1. AlP(110)/CoAl interface: r2SCAN with HSE06 band edges (remark: this method failed a lab check: a barrier's change between two contacts on one III–V crystal; this method failed a lab check: a barrier's change between two nitrides or other such compounds on Si or Ge) Ec − EF at the interface 0.50 eV, EF − Ev at the interface 1.76 eV
2. Zn(0001) on an InTaO₄(010) substrate: r2SCAN+rVV10 (remark: this method failed a lab check: a work of adhesion's change between two substrates) work of separation 0.75 J/m2, adhesion work (no more than twice the surface energy of the metal) 0.75 J/m2, contact angle θ 73 deg
3. NiAs(101̄0) (P6₃/mmc)/LiCl(100) (Fm3̄m) stack: r2SCAN+rVV10 shortest interatomic distance across the interface 3.04 Å, interface dipole barrier 0.10 eV
4. CdSnP₂(110) (I4̄2d)/AlAs(110) (F4̄3m) heterointerface: HSE (remark: not checked against measurements) valence-band edge of the film above that of the substrate 0.20 eV, conduction-band edge of the film above that of the substrate -0.58 eV
5. Hf(0001) on a Mo-terminated Mo₃Si(110) substrate: r2SCAN+rVV10 (remark: this method failed its lab check) work of separation 4.53 J/m2, adhesion work (no more than twice the surface energy of the metal) 4.33 J/m2, contact angle θ 0 deg
6. Ta2Ni on InP(001): r²SCAN interface energy per unit area 0.03 J/m2
7. KI(100) (Fm3̄m)/Ag₂SO₄(111) (Fddd) stack: r2SCAN+rVV10 work of separation 0.64 J/m2, shortest interatomic distance across the interface 2.68 Å, interface dipole barrier -0.41 eV
8. AlAs₁₋ₓSbₓ (x = 0.5)/In₀.₃₇₅Ga₀.₆₂₅As₀.₈₁₂₅Sb₀.₁₈₇₅ heterostructure, pseudomorphic on InP(001): HSE06+SOC conduction-band edge of the second layer above that of the first layer -0.810 eV, valence-band edge of the first layer above that of the second layer -0.252 eV, calculated band gap of the first layer 1.566 eV, calculated band gap of the second layer 0.505 eV
9. β-Ga₂O₃(001)/ZrNi₂Si₂ interface: r²SCAN interface energy per unit area 0.50 J/m2
10. Pt2Ge on ZnO(0001): r2SCAN with HSE06 band edges (remark: this method failed its lab check) Ec − EF at the interface 0.53 eV, EF − Ev at the interface 1.97 eV
11. Ge(111)/TiSb₂ interface: r²SCAN interface energy per unit area 0.85 J/m2
12. ZnCl₂(010) (Pna2₁)/ZnTe(110) (F4̄3m) heterointerface: r2SCAN+rVV10 with HSE06 band edges valence-band edge of the film above that of the substrate -2.50 eV, conduction-band edge of the film above that of the substrate 1.03 eV
13. Ca₄Bi₂O(001) (I4/mmm)/Si(111) (Fd3̄m) stack: r2SCAN+rVV10 shortest interatomic distance across the interface 2.83 Å
14. NbAs(001) (I4₁md) on CoAsS(010) (Pca2₁): r2SCAN+rVV10 with HSE06 band edges (remark: this method failed a lab check: a barrier's change between two metals on one substrate) Ec − EF at the interface 0.69 eV, EF − Ev at the interface 1.09 eV
15. TaP(103) (I4₁md) on Lu₂O₃(110) (Ia3̄): r2SCAN+rVV10 with HSE06 band edges (remark: this method failed a lab check: a barrier's change between two metals on one substrate) Ec − EF at the interface 2.29 eV, EF − Ev at the interface 3.43 eV
16. NbS₂–monolayer h-BN interface: r2SCAN+rVV10 work of adhesion W_adh for rigid separation 0.284 J/m2, equilibrium interlayer distance deq 3.343 Å, work function Φ of the contact 6.279 eV, sheet-induced vacuum level shift -0.278 eV